C₁₁H₁₁NO₃S in P-1 / r²SCAN+rVV10 / hole mass along the b-axis: 2.9 m_0
Bi₂GeO₅ in C2/c / r²SCAN / effective mass of holes at 8° to the ab-plane normal: 4.3 m_0 / hole mass along the b-axis: 8.5 m_0 / effective hole mass along a direction 8° from the a axis: 10 m_0
silver tetrabromoaluminate in P-42c / r²SCAN+rVV10 / effective mass of holes in the a–b plane: 2.6 m_0 / m*h,∥c: 1.4 m_0
C₂₀H₁₄N₄O₄ in P-1 / r²SCAN+rVV10 / hole eff. mass (3° from [1−1−1]): 0.85 m_0 / hole eff. mass (20° from [11−1]): 15 m_0 / hole eff. mass (19° from [101]): 26 m_0
NH4SbO2 in P21/c / r²SCAN+rVV10 / hole mass along the b-axis: 1.3 m_0 / mh at 15° to [001]: 2.3 m_0 / mh* (15° from a*): 3.6 m_0
Bi14MoO24 in P1 / r²SCAN / hole mass mh at 4° off the b-axis: 4.5 m_0 / effective hole mass along a direction 8° from the a axis: 6.6 m_0 / effective mass of holes at 8° to the ab-plane normal: 8.2 m_0
Ba3Zr2Se7 in I4/mmm / r²SCAN+rVV10 / effective mass of holes in the a–b plane: 1.2 m_0 / m*h,∥c: 0.55 m_0
MoO₂(HPO₄)·H₂O in P2₁/m / r²SCAN+rVV10 / hole mass along the b-axis: 1.7 m_0 / hole effective mass mh* normal to the (001) plane: 26 m_0
KLiInCl₃ (potassium lithium indium chloride) in P2₁/m / r²SCAN+rVV10 / hole mass along the b-axis: 4.0 m_0 / effective hole mass along a direction 14° from the a axis: 5.1 m_0 / effective mass of holes at 14° to the ab-plane normal: 24 m_0
RbK3(TeO3)2 in P-3 / r²SCAN / effective mass of holes in the a–b plane: 6.2 m_0 / m*h,∥c: 2.5 m_0
AuAlS₂ (gold aluminum sulfide) in Cmme / r²SCAN+rVV10 / effective hole mass parallel to a: 0.96 m_0 / m*h,∥c: 1.0 m_0 / hole mass along the b-axis: 15 m_0
BiPdO₃ (bismuth palladium oxide) in P2₁/m / r²SCAN / hole eff. mass (12° from [10−1]): 0.96 m_0 / hole eff. mass (7° from [101]): 2.1 m_0 / hole mass along the b-axis: 3.8 m_0
C₈H₄N₈ in P2₁ / r²SCAN+rVV10 / effective hole mass parallel to a: 2.1 m_0 / hole mass along the b-axis: 2.5 m_0
NH4Sb4F13 in I-4 / r²SCAN / effective mass of holes in the a–b plane: 6.9 m_0 / m*h,∥c: 5.7 m_0
Li₁₀ZnP₄S₁₆ in P1 / r²SCAN / effective mass of holes at 3° to the ab-plane normal: 1.4 m_0 / hole mass 3° off the (010) normal: 2.0 m_0 / effective hole mass along a direction 4° from the a axis: 4.6 m_0
K-Bi compound KBi in P2₁/c / r²SCAN+rVV10 / hole mass along the b-axis: 1.1 m_0 / m*h,∥c: 2.8 m_0 / effective mass of holes normal to the (100) plane: 24 m_0
LiVSi₂O₆ clinopyroxene in C2/c / r²SCAN+U / m*h,∥c: 7.2 m_0
Rb₃PaV₂Te₆ (rubidium protactinium vanadium telluride) in C2/m / r²SCAN+rVV10 / m*h,∥c: 9.8 m_0 / effective mass of holes normal to the (100) plane: 19 m_0 / hole mass along the b-axis: 23 m_0
GaF3 in Pnma / r²SCAN / hole mass along the b-axis: 9.2 m_0 / effective hole mass parallel to a: 9.4 m_0 / m*h,∥c: 13 m_0
KCa₂Br₅ (potassium calcium bromide) in Immm / r²SCAN+rVV10 / effective hole mass parallel to a: 3.8 m_0 / hole mass along the b-axis: 8.1 m_0 / m*h,∥c: 9.5 m_0
Mn2GeO4 in Imma / r²SCAN+U / effective hole mass parallel to a: 1.1 m_0 / hole mass along the b-axis: 2.8 m_0
C5H2N4 in Pca21 / r²SCAN+rVV10 / hole mass along the b-axis: 2.4 m_0 / m*h,∥c: 2.4 m_0 / effective hole mass parallel to a: 28 m_0
ordered Na₀.₂Li₀.₈Cl in C2/m / r²SCAN / hole mass along the b-axis: 2.0 m_0 / mh* (4° from a*): 2.2 m_0 / mh at 4° to [001]: 2.5 m_0
Ca₇HfN₆ (calcium hafnium nitride) in Ibam / r²SCAN / m*h,∥c: 1.7 m_0 / effective hole mass parallel to a: 2.5 m_0 / hole mass along the b-axis: 2.6 m_0